{"formula": "RuNi4Si5", "sg": "No. 65", "xc": "MVS", "DOS within ~0.2 eV of EF [states/eV per atom]": 0.305}
{"formula": "TiAg8", "sg": "No. 139", "xc": "HSE12", "computed E_gap [eV]": 0.0}
{"formula": "Mo4IrRhCu2", "sg": "No. 123", "case": "-3% (001) biaxial strain", "xc": "PET-MAD-S 1.6 (machine-learned potential)", "cell volume per atom [Å³ per atom]": 14}
{"formula": "BaFe2SnO6", "sg": "No. 123", "xc": "optB88-vdW", "net spin moment [μB/atom]": 0.7}